- Al$_{3}$Sc(111) on a TiAl-terminated Ti$_{3}$AlC(001) substrate: r2SCAN+rVV10 (remark: this method failed its lab check) work of separation (WoS) 2.52 J/m^2, W$_{ad}$ (capped at 2γ_metal) 2.52 J/m^2, wetting angle 47 deg
- CuGaSe$_{2}$(110) (I$\bar{4}$2d)/CuBr(110) (F$\bar{4}$3m): r2SCAN+rVV10 work of separation (WoS) 0.66 J/m^2, minimum atom–atom separation across the interface 2.32 angstrom, dipole-induced energy shift at the interface -0.04 eV
- LiBr(110) (Fm$\bar{3}$m)/ZnSiO$_{3}$(110) (C2/c): r2SCAN+rVV10 work of interfacial separation 0.81 J/m^2, closest atomic contact across the interface 1.84 angstrom, dipole-induced potential shift at the interface -0.74 eV
- Cr(110) on a corundum-type Al$_{2}$O$_{3}$(11$\bar{2}$0) substrate: r2SCAN+rVV10 (remark: this method failed a lab check: a work of adhesion's change between two substrates) work of separation (WoS) 2.24 J/m^2, W$_{ad}$ (capped at 2γ_metal) 2.24 J/m^2, wetting angle 107 deg; vs experiment: Cr on Al2O3: work of adhesion 2.02 J/m² (single crystal, (0001) face, liquid metal)
- NdS(100) (Fm$\bar{3}$m)/KNiF$_{3}$(100) (Pm$\bar{3}$m): r2SCAN+rVV10 (remark: this method failed a lab check: work of separation) work of interfacial separation 1.63 J/m^2
- TbVO$_{4}$(110) (I4$_{1}$/amd)/AlInN$_{2}$(100) (Pmc2$_{1}$) [wurtzite (11-20)]: r2SCAN+rVV10 work of interfacial separation 1.59 J/m^2, closest atomic contact across the interface 1.79 angstrom, dipole-induced potential shift at the interface -0.60 eV
- WS$_{2}$(0001) (P6$_{3}$/mmc)/Ba$_{2}$HfS$_{4}$(110) (I4/mmm): r2SCAN+rVV10 work of interfacial separation 0.21 J/m^2, closest atomic contact across the interface 3.06 angstrom, dipole-induced potential shift at the interface 0.01 eV
- LaB$_{6}$(111) (Pm$\bar{3}$m)/PbSe(100) (Fm$\bar{3}$m): r2SCAN+rVV10 (remark: this method failed a lab check: work of separation) work of interfacial separation 0.67 J/m^2